Calculations on Cs2TeF6 (P31c) with r2SCAN+rVV10 yield a net magnetization of 0.00 μB/atom.
With HSE06, with the vacuum from r2SCAN+rVV10, we obtain for SrCdSnS4 (100) (I-4) a HSE06 ionisation potential (IP) for the lowest-energy facet of 6.90 eV and a depth of the HSE06 conduction band minimum below the vacuum level of 4.30 eV.
Calculations on Rb2B2As2O7 (R-3m) with DD-r2SCANH with spin-orbit coupling yield a minimum direct energy gap less the fundamental gap with the dielectric-dependent hybrid DD-r²SCANH of 0.12 eV.
With r2SCAN+rVV10, we obtain for CsNaRu3As3 (001) (P4mm) a surface energy γ of 0.17 J/m².
With r2SCAN+rVV10, we obtain for CuAlSeS (I212121) a calculated energy gap of 1.83 eV.
Calculations on a slab of rhodium on iridium (111) subjected to −1 percent strain with VASP (RPBE) yield an ε_d − E_F of -1.85 eV, a min. ΔE_ex with the 2nd layer of -0.04 eV, a η(ORR) of 1.22 V, an overpotential η of hydrogen evolution of 0.14 V and a dissolution potential (E_diss) of 0.803 V.
Calculations on PbPtF6 (11-20) (R-3) with band alignment in G0W0 (on r2SCAN's bands) yield a G0W0 ionization potential of 10.29 eV and an EA (G0W0, most stable surface) of 5.02 eV.
With HSE06, we obtain for GaOCl (Pca21) a calculated min. direct gap of 4.37 eV.
Calculations on BaNiS2 (P4/nmm) with PBE yield a net magnetization of 0.00 μB/atom.
With r²SCAN, we obtain for Y2O2(CN2) (P-3m1) a calculated min. direct gap of 4.38 eV.
With r2SCAN+rVV10, we obtain for Ca(NH2)2 (101) (I4_1/amd) a surface energy γ of 0.33 J/m².
With r2SCAN+rVV10, we obtain for LaTaO2F4 (I4/m) a calculated density of 6.27 g/cc and a cohesive energy per atom of 6.61 eV/atom.